Simulation summary

formula  space group  system  method  average Poisson strain [%]
ZrTi₂Si₂  No. 127  uniaxial strain ∥ [001]: -2%  r2SCAN  0.481
PbSnSeTe  No. 99  uniaxial strain ∥ [001]: -3%  PBEsol  0.131
MnFeNi4Ga2  P4/mmm  +3% uniaxial strain along [001]  r2SCAN  -1.278
ordered Mg₀.₁₂₅Cd₀.₅Zn₀.₃₇₅S  No. 156  uniaxial strain ∥ [0001]: -1.6%  r2SCAN  0.514
ZrNbSi2Bi2  P4mm  +2.4% uniaxial strain along [001]  r2SCAN  -0.652
GaAl₄N₂P₃  No. 119  uniaxial strain ∥ [001]: +0.5%  HSE06  -0.159
Hf₄MnRh₃  No. 123  uniaxial strain ∥ [110]: +1.6%  r2SCAN  -0.507
Mg₄Pt₂GaSn  No. 187  uniaxial strain ∥ [11̄00]: -0.5%  r2SCAN  0.163
ordered Hf₀.₇₅Zr₀.₂₅S₂  No. 166  uniaxial strain ∥ [11̄00]: +3.6%  HSE06+D3  -0.689
ordered Sc₀.₅In₀.₅N  No. 156  uniaxial strain ∥ [0001]: -3.6%  r2SCAN  1.180
1T-NbSe2  P-3m1  -1.2% uniaxial strain along [11-20]  r2SCAN+D3(BJ)  0.264
U4Te3O4  I4/mmm  +4.5% uniaxial strain along [001]  PBEsol  -1.122